K$_{2}$S$_{3}$ (Cmc2$_{1}$)
functional: r²SCAN+rVV10
formation enthalpy: -0.97 eV/atom
measured: formation enthalpy -474 kJ/mol (orthorhombic)

Bi$_{2}$GeTe$_{4}$ (R3m)
functional: evGW0
computed band gap: 0.57 eV
measured: Bi2GeTe4 (R-3m): optical gap 0.23 eV (298 K)

K$_{2}$Au$_{3}$ (Immm)
functional: r2SCAN meta-GGA
mass per unit volume: 8.24 g/cm^3
energy relative to the most stable decomposition products: -32 meV atom⁻¹
cohesive energy (E$_{coh}$): 2.76 eV/atom
total DOS at the Fermi energy: 0.20 per eV per atom

Mo2FeB2 (P4/mbm), (201) surface
functional: r2SCAN meta-GGA
adsorption energy of the undissociated H$_{2}$O molecule with the r²SCAN meta-GGA: -0.85 eV

Nd$_{2}$Ni$_{11}$BeGe$_{8}$ (Amm2), no spin
functional: r2SCAN meta-GGA
mass per unit volume: 8.35 g/cm^3
total DOS at the Fermi energy: 0.659 per eV per atom

SrAgSb(10$\bar{1}$2) (P6$_{3}$/mmc)
functional: the study of adsorption in HSE06+D4 (starting from r²SCAN's structures)
remark: at this coverage
HSE06-D4 E$_{ad}$ of S: -0.91 eV
ΔE_O* − ΔE_S* at the HSE06-D4 level: 1.141 eV

BaGa(BO$_{3}$)F$_{2}$ (P6$_{3}$/m)
functional: r²SCAN+U, at the ground state's structure
estimated energy separation from the Ce³⁺ 5d state to the conduction band minimum: 0.89 eV

Sc3Zr2N4 (R-3m)
functional: r2SCAN meta-GGA
bulk modulus K: 170 GPa

Sb$_{3}$TeSe$_{6}$(10$\bar{2}$) (P2$_{1}$/m)
functional: r²SCAN+rVV10
E$_{vac}$ − E$_{F}$: 4.42 eV

CsNa$_{2}$AuS$_{2}$ (Pnnm)
functional: r²SCAN+rVV10
computed minimum direct band gap: 2.41 eV

Hf$_{14}$ZrTaO$_{32}$(01$\bar{2}$) (P1)
functional: r2SCAN meta-GGA
γ$_{surf}$: 1.53 J/m2

ScNiB2 (Pnma)
functional: r2SCAN meta-GGA
surface energy of the most stable facet and termination: 2.02 J/m2
work function of the most stable termination of the lowest-energy surface: 3.96 eV

Ti$_{4}$MnRu$_{3}$ (P4/mmm)
functional: r2SCAN meta-GGA
remark: the magnetic order is undecided
net spin moment: 0.14 μB/atom

BaCdSn3 (I4mm), (100) surface
functional: r2SCAN meta-GGA
adsorption energy of the undissociated H$_{2}$O molecule with the r²SCAN meta-GGA: -0.64 eV

MgGa$_{2}$SiN$_{4}$ (I$\bar{4}$2m), N self-interstitial
functional: the study of a defect (r²SCAN, against HSE06's band edges)
defect formation energy at mid-gap under the most favorable growth conditions: 5.38 eV
midgap interstitial formation energy E$_{form}$ relative to the elemental phase: 4.35 eV

ZrMnSi(101) (Pnma)
functional: RPBE
hydrogen adsorption energy calculated with the RPBE functional: -0.92 eV
sulfur adsorption energy calculated with the RPBE functional: -3.19 eV
DFT-RPBE ΔΔE_ads(H − S): 2.27 eV